DFT results

| compound | case | functional | remark | log10 of the equilibrium fractional coverage by the intact molecule, ignoring reactions (250 °C) |
|---|---|---|---|---|
| clean TiN(100) | (1-ethyl-1,4-cyclohexadiene)(ethylbenzene)ruthenium adsorbed on a full inhibitor layer of pyridine (bound by pyridine → C5H4N* + ½ H2; 4.5 per nm²), 1.78 nm² cell, gas at 10 Pa | transition-state theory on r²SCAN+rVV10 | not checked against measurements; its electronic state is in doubt; with estimated vibrations | -9.7 |